DFT results

formula; symmetry; theory; result
Sm8Bi3O9; I-4m2; r²SCAN, from the optical spectrum; plasma energy of the free electrons 4.07 eV
Cu2Ta2TeSe3; P3m1; DFT (r2SCAN); "density 9.02 g/cm³; energy above competing phases 135 meV/atom; cohesive energy 4.68 eV/atom"
TiNb2Ge; P42/mmc; DFT (r2SCAN); volume 17 Å³/atom
TlYO3; P-3c1; DFT (r2SCAN); calculated band gap 1.4 eV